When Au₅Ni (Cmmm) is calculated with PBEsol+DMFT, the theoretical band gap Eg is 0.00 eV.
We ran DFT (r2SCAN) on B3As2Sb (P3m1) and found that its theoretical band gap Eg is 0.86 eV.